* aqueous conversion of [TiF3(OH)2]⁻ (trigonal bipyramidal, singlet) to [TiF3(OH)2(H2O)]⁻ (octahedral, singlet), balancing H2O in the liquid state: PBE0-D3(BJ)/SMD//B3LYP-D4 with no outer waters (remark: not checked against measurements) ΔG° at 25 °C 13.4 kJ/mol
* Rh(C2H4)2Cp adsorbed on Rh(111): r²SCAN+rVV10//rev-vdW-DF2 (remark: the same calculation in rev-vdW-DF2 missed its lab check on binding energies; the slab's lower magnetic state isn't used) adsorption free energy in the harmonic approximation at 200 °C and 10 Pa -0.47 eV, adsorption free energy in the harmonic approximation at 300 °C and 10 Pa -0.19 eV, adsorption free energy in the harmonic approximation at 400 °C and 10 Pa 0.07 eV
* 4H-silicon carbide, W incorporated on the Si sublattice, 4H polytype, charge 0, spin 1, on the quasi-cubic site of Si, about C3v symmetry, nucleus: C with 4 Si at 1.88 to 1.89 Å, 4.34 Å from the atom with the most spin, mean of 6 alike: PBEsol on HSE06 geometries isotropic ¹³C hyperfine coupling constant 2.97 MHz, anisotropic ¹³C HFC A_aniso (A∥ = A_iso + 2A_aniso) 0.35 MHz, spin-up minus spin-down electron count in the atom's Voronoi cell 0.006 electrons
* the gas-phase dissociation NHBr → NBr + H: r²SCAN-D4//ωB97X-D3(BJ) (remark: not checked against measurements) ΔE_diss(0 K) 3.30 eV
* α-cristobalite SiO2(101) with 4.9 Q³ silanols/nm², C atom (in a molecule with no bond to the surface; bonded to 2 H, N and C; one of 2 alike) of intact adsorbed SiMe3(NEt2), surface coverage 0.61 nm⁻²: HSE06 ΔSCF on r²SCAN+rVV10 geometries (remark: its lab check passed, but had no case like this) C 1s core-electron binding energy (CEBE) from the adsorbate-free substrate's vacuum level on a scale anchored to one measured line 291.11 eV
* Ru(0001) surface with a monolayer of hydrogen adsorbed at fcc hollow sites, N atom (in C8H25MoN4; bonded to H, 2 C and Mo) of reacted Mo(NMe2)4 (turned into C8H25MoN4 (with H from the slab, on Ru)), surface coverage 0.99 nm⁻²: RPBE ΔSCF on r²SCAN+rVV10 geometries (remark: not checked against measurements; other products may be lower) core-level N 1s binding-energy shift (relative to N bonded to 2 C and Mo in gaseous Mo(NMe2)4, after adding the adsorbate-free surface's work function) 1.40 eV
* regular Zn-O bond near the a-HfO2/a-In3GaZn2O8 interface, 0.9 Å into the amorphous HfO2 from interface 1, total charge 0, reaction: among the atoms of Zn-O + HF, a step that breaks O-H and Hf-O and forms Zn-O, O-Hf and O-H: hybrid DFT (HSE06) (remark: one path at one site in one model; not checked against measurements) energy of reaction (final minus initial state) -0.58 eV
* bare TiN film surface, (100) orientation, reaction Hf(NMe2)4 → Hf(NMe2)3* + NMe2* (dissociative adsorption), A = 1.16 nm² per surface cell: RPBE//r²SCAN+rVV10 (remark: not checked against measurements; its electronic state is in doubt) pre-reaction adsorption energy, negative when bound 0.68 eV, reaction energy with the separated reactants as the zero of energy, to the product 1.03 eV, E_rxn at the most stable site found (product vs. separated reactants) 0.99 eV
* gas-phase dissociation Mo(NtBu)2Br → Mo(NtBu)2 + Br: r²SCAN-D4//ωB97X-D3(BJ) (remark: not checked against measurements; a ground state's spin is unsure) ΔE_diss(0 K) 4.24 eV
* exchange reaction BBr3(g) + BH3(g) → BHBr2(g) + BH2Br(g): ωB97M-V//ωB97X-D3(BJ) κ_Eckart (highest TS, 100 °C) 1, κ_Eckart (highest TS, 200 °C) 1, κ_Eckart (highest TS, 300 °C) 1, κ_Eckart (highest TS, 400 °C) 1
* gas-phase dissociative electron attachment e⁻ + BMe2(iPr) → BMe(iPr)⁻ + CH3: CCSD(T)//ωB97X-D3(BJ) (remark: not checked against measurements) thermochemical threshold E_th(0 K) 4.15 eV
* InGaZnO4 (IGZO) in P2/m, H–vacancy defect pair (H_i–V_O), cations ordered, O site, first shell of 3 In + 1 Zn with mean distance 2.12 Å, m_tot = 1 μB at q = +2 and 0 μB at q = +1, metastable (not lowest-energy) state at q = +1: hybrid DFT (HSE06) (remark: one charge is never the lowest (negative U); the pair isn't bound at some charges; one vibration describes it poorly; such barriers missed their lab check, and real ones can be far lower) classical electron capture barrier at charge +2 from the configuration coordinate diagram 0.01 eV, Marcus barrier for electron capture in charge state +2 0.02 eV, height of the crossing point above the initial-state minimum in the configuration coordinate diagram, hole capture at q = +1 0.29 eV, activation barrier for capture of a hole at charge +1, Marcus model 0.30 eV
* Pca21-phase HfO2 with aluminum on 6.25% of its cation sites, 1.56% of its O sites vacant to compensate and a further 1.56% vacant without compensation, zero external stress, single Hf30Al2O62 SQS cell, concerted ferroelectric switching via tetragonal geometry: r²SCAN+rVV10 (remark: the tetragonal structure is distorted) average volume per cation in the transition-state structure 32.96 Å^3, calculated energy band gap (at the transition state) 1.5 eV
* In-Ga-O in the amorphous phase (In:Ga at. ratio 1:2), Ga atom (neighbours O at 1.82, 1.82, 1.88 and 1.89 Å; nearest metal Ga at 3.05 Å), quenched structure 1, no defects: DFT (r2SCAN) (remark: not checked against measurements; a learned potential made the glass) initial-state Ga 1s core-level binding energy shift relative to the Ga average in the defect-free film 0.10 eV
* amorphous Si4O5N2, one HF molecule, at one cell's bottleneck, in a ring of 6 Si, 1 N and 5 O atoms, centred 2.11 Å from the nearest atom of the undisturbed glass, closest contact H to O 1.55 Å, at the transition state: r²SCAN+rVV10 (remark: a learned potential made the glass; for the intact gas, which may also react with the glass) guest harm. vib. freq. (highest, glass fixed) 3320 cm^-1, 2nd highest harmonic vibrational wavenumber of the guest in the rigid glass 960 cm^-1, 3rd largest harmonic wavenumber of the guest species with the host immobilized 640 cm^-1, 4th highest harmonic vibrational wavenumber of the guest in the rigid glass 330 cm^-1, 5th highest harmonic vibrational wavenumber of the guest in the rigid glass 280 cm^-1
* the reaction 2 NH2* → NH3* + NH* on Mo/N-terminated β-Mo2N(001): optB88-vdW//rev-vdW-DF2 (remark: the same calculation in rev-vdW-DF2 missed its lab check; the barrier may be too low, as DFT didn't follow the whole path) E_act vs. separately adsorbed reactants 0.72 eV